orthorhombic W₂CrReB₄ (Pmm2)
functional: r2SCAN meta-GGA
formation energy: -0.35 eV per atom

NaCr2O4 (Pnma)
functional: r2SCAN+U+rVV10
formation energy: -2.23 eV per atom

trigonal Eu₂TeBr₂ (P3̄m1)
functional: r2SCAN+rVV10
formation energy: -2.15 eV per atom

hexagonal BVO (P6₄22)
functional: DFT (PBE)
formation energy: -1.90 eV per atom

tetragonal Co₂Pt₈As (P4/mmm)
functional: r2SCAN meta-GGA
formation energy: -0.12 eV per atom

orthorhombic CsTl₂MnS₄ (Amm2)
functional: DFT (PBE)
formation energy: -0.58 eV per atom

hexagonal YAuO₂ (P6₃/mmc)
functional: r2SCANh
formation energy: -2.46 eV per atom

trigonal CsVMoCl₆ (P3m1)
functional: r2SCAN+U
formation energy: -1.62 eV per atom